With transition-state theory on rev-vdW-DF2//r2SCAN+rVV10, we obtain for HfCl4 adsorbed on Ge(100)-(2×1), with one H on each dimer atom (1.28 nm² cell) (remark: not checked against measurements) an Arrhenius E_des for intact molecular desorption at 250 °C of 0.36 eV, a base-10 logarithm of the rate constant for desorption of the intact molecule in s⁻¹ at 150 °C of 12.0 and a base-10 logarithm of the rate constant for desorption of the intact molecule in s⁻¹ at 250 °C of 12.8. With transition-state theory on rev-vdW-DF2//r2SCAN+rVV10, we obtain for H2 adsorbed on amorphous Al2O3 with 7.2 OH per nm², carrying the product of O-H* + MoCp2H2 → O-MoH2(C5H5)* + CpH (1.11 nm² surface unit cell) (remark: not checked against measurements; one patch of a glass that a learned potential made; the slab has a lower form) an Arrhenius E_des for intact molecular desorption at 250 °C of 0.01 eV, a base-10 logarithm of the rate constant for desorption of the intact molecule in s⁻¹ at 150 °C of 12.7, a base-10 logarithm of the rate constant for desorption of the intact molecule in s⁻¹ at 250 °C of 12.7, a base-10 logarithm of the rate constant for desorption of the intact molecule in s⁻¹ at 350 °C of 12.7 and a base-10 logarithm of the rate constant for desorption of the intact molecule in s⁻¹ at 450 °C of 12.7. With transition-state theory on HSE06-D3(BJ)//r2SCAN+rVV10, we obtain for HfCl4 adsorbed on a full inhibitor layer of 3-hexyne (bound by hexyne + H* → C6H11*; 2.8 per nm²), less one molecule per cell, on w-CoO(0001) with a bridging OH density of 5.7 × 10¹⁴ cm⁻² (Co native oxide model) (1.40 nm² surface unit cell) (remark: not checked against measurements; with estimated vibrations) an Arrhenius E_des for intact molecular desorption at 250 °C of 3.31 eV, a base-10 logarithm of the rate constant for desorption of the intact molecule in s⁻¹ at 150 °C of -21.5, a base-10 logarithm of the rate constant for desorption of the intact molecule in s⁻¹ at 250 °C of -14.0 and a base-10 logarithm of the rate constant for desorption of the intact molecule in s⁻¹ at 350 °C of -8.9. Calculations on tetrakis(dimethylamido)hafnium adsorbed on a full inhibitor layer of ethanol (bound by EtOH → C2H5O* + H*; 5.1 per nm²), less one molecule per cell, on clean C54-TiSi2(001) surface (1.57 nm² surface unit cell) with transition-state theory on r2SCAN+rVV10 (remark: not checked against measurements; the slab has a lower form; with estimated vibrations) yield an Arrhenius E_des for intact molecular desorption at 250 °C of 0.72 eV, a log10 of the frequency factor for molecular desorption in s⁻¹ at 250 °C of 19.1, a base-10 logarithm of the rate constant for desorption of the intact molecule in s⁻¹ at 150 °C of 10.5 and a base-10 logarithm of the rate constant for desorption of the intact molecule in s⁻¹ at 250 °C of 12.2. With transition-state theory on ωB97M-V//r2SCAN+rVV10, we obtain for tetrakis(dimethylamido)hafnium adsorbed on a full inhibitor layer of phenol (bound by phenol → C6H5O* + H*; 1.7 per nm²) on amorphous Si3N4 with 4.3 NH2 and 4.3 NH per nm² (1.16 nm² cell) (remark: not checked against measurements; one patch of a glass that a learned potential made; the slab has a lower form; with estimated vibrations) an Arrhenius E_des for intact molecular desorption at 250 °C of 1.13 eV, a base-10 logarithm of the rate constant for desorption of the intact molecule in s⁻¹ at 150 °C of 5.6, a base-10 logarithm of the rate constant for desorption of the intact molecule in s⁻¹ at 250 °C of 8.2 and a base-10 logarithm of the rate constant for desorption of the intact molecule in s⁻¹ at 350 °C of 9.9. Calculations on MoCl5 adsorbed on a full inhibitor layer of butanethiol (bound by BuSH → C4H9S* + ½ H2; 6.1 per nm²), less one molecule per cell, on pristine W(110) (1.48 nm² surface unit cell) with transition-state theory on optB88-vdW//r2SCAN+rVV10 (remark: not checked against measurements; it binds more strongly between the inhibitors; the adsorbed precursor is ionized, so this holds only at about one per cell; the reference layer relaxed to a lower form; with estimated vibrations) yield an Arrhenius E_des for intact molecular desorption at 400 °C of 1.91 eV, a base-10 logarithm of the rate constant for desorption of the intact molecule in s⁻¹ at 250 °C of -1.6, a base-10 logarithm of the rate constant for desorption of the intact molecule in s⁻¹ at 400 °C of 2.6 and a base-10 logarithm of the rate constant for desorption of the intact molecule in s⁻¹ at 550 °C of 5.1. Calculations on bis(ethylcyclopentadienyl)ruthenium adsorbed on a full inhibitor layer of benzoic acid (bound by PhCOOH + OH* → C7H5O2* + H2O; 3.4 per nm²), less one molecule per cell, on a-SiO2 with an OH site density of 4.1 sites/nm² (1.45 nm² surface unit cell) with transition-state theory on rev-vdW-DF2//r2SCAN+rVV10 (remark: not checked against measurements; one patch of a glass that a learned potential made; the slab has a lower form; with estimated vibrations) yield an Arrhenius E_des for intact molecular desorption at 250 °C of 1.02 eV, a base-10 logarithm of the rate constant for desorption of the intact molecule in s⁻¹ at 150 °C of 6.1, a base-10 logarithm of the rate constant for desorption of the intact molecule in s⁻¹ at 250 °C of 8.4 and a base-10 logarithm of the rate constant for desorption of the intact molecule in s⁻¹ at 350 °C of 10.0. Calculations on Mo(CO)6 adsorbed on aminated m-HfO2(001) (3.8 μ-NH2 and 3.8 μ-OH per nm²) (1.06 nm² surface unit cell) with transition-state theory on r2SCAN+rVV10 (remark: not checked against measurements; the slab has a lower form) yield an Arrhenius E_des for intact molecular desorption at 250 °C of 0.53 eV, a log10 of the frequency factor for molecular desorption in s⁻¹ at 250 °C of 16.9, a base-10 logarithm of the rate constant for desorption of the intact molecule in s⁻¹ at 150 °C of 10.6, a base-10 logarithm of the rate constant for desorption of the intact molecule in s⁻¹ at 250 °C of 11.8 and a base-10 logarithm of the rate constant for desorption of the intact molecule in s⁻¹ at 350 °C of 12.6. Calculations on tricarbonyl(trimethylenemethane)ruthenium adsorbed on a full inhibitor layer of aniline (bound by aniline → C6H6N* + ½ H2; 4.0 per nm²), less one molecule per cell, on (0001)-oriented Ru with a (2×2) superstructure of hcp-bound O (one O per four surface Ru atoms) (1.76 nm² surface unit cell) with transition-state theory on r2SCAN+rVV10 (remark: not checked against measurements; with estimated vibrations) yield an Arrhenius E_des for intact molecular desorption at 250 °C of 0.92 eV, a log10 of the frequency factor for molecular desorption in s⁻¹ at 250 °C of 17.6, a base-10 logarithm of the rate constant for desorption of the intact molecule in s⁻¹ at 150 °C of 6.6, a base-10 logarithm of the rate constant for desorption of the intact molecule in s⁻¹ at 250 °C of 8.7 and a base-10 logarithm of the rate constant for desorption of the intact molecule in s⁻¹ at 350 °C of 10.1. With transition-state theory on r2SCAN+rVV10, we obtain for H2 adsorbed on AlN(0001), with NH2 on three in four of the top Al atoms and NH3 on the rest, carrying the product of N-H* + MoO2(acac)2 → N-MoO(OH)(acac)2* (1.00 nm² surface unit cell) (remark: not checked against measurements; the polar slab has an unscreened field; the precursor's own reaction is doubtful; the reference surface relaxed to a lower form) an Arrhenius E_des for intact molecular desorption at 250 °C of 0.04 eV, a log10 of the frequency factor for molecular desorption in s⁻¹ at 250 °C of 13.3, a base-10 logarithm of the rate constant for desorption of the intact molecule in s⁻¹ at 150 °C of 12.8, a base-10 logarithm of the rate constant for desorption of the intact molecule in s⁻¹ at 250 °C of 12.9, a base-10 logarithm of the rate constant for desorption of the intact molecule in s⁻¹ at 350 °C of 13.0 and a base-10 logarithm of the rate constant for desorption of the intact molecule in s⁻¹ at 450 °C of 13.0. With transition-state theory on r2SCAN+rVV10, we obtain for MoO2Cl2 adsorbed on a full inhibitor layer of benzoic acid (bound by PhCOOH → C7H5O2* + ½ H2; 2.0 per nm²), less one molecule per cell, on pristine Mo(110) (1.54 nm² surface unit cell) (remark: not checked against measurements; with estimated vibrations) an Arrhenius E_des for intact molecular desorption at 400 °C of 5.56 eV, a log10 of the frequency factor for molecular desorption in s⁻¹ at 400 °C of 18.2, a base-10 logarithm of the rate constant for desorption of the intact molecule in s⁻¹ at 250 °C of -35.4, a base-10 logarithm of the rate constant for desorption of the intact molecule in s⁻¹ at 400 °C of -23.4 and a base-10 logarithm of the rate constant for desorption of the intact molecule in s⁻¹ at 550 °C of -15.9. Calculations on HfCl4 adsorbed on a full inhibitor layer of phenol (bound by phenol → C6H5O* + ½ H2; 4.7 per nm²), less one molecule per cell, on pristine Cu(111) (1.48 nm² surface unit cell) with transition-state theory on r2SCAN+rVV10 (remark: not checked against measurements; the inhibitors move aside, over an unknown barrier; with estimated vibrations) yield an Arrhenius E_des for intact molecular desorption at 250 °C of 0.90 eV, a log10 of the frequency factor for molecular desorption in s⁻¹ at 250 °C of 16.8, a base-10 logarithm of the rate constant for desorption of the intact molecule in s⁻¹ at 150 °C of 6.1, a base-10 logarithm of the rate constant for desorption of the intact molecule in s⁻¹ at 250 °C of 8.2 and a base-10 logarithm of the rate constant for desorption of the intact molecule in s⁻¹ at 350 °C of 9.5.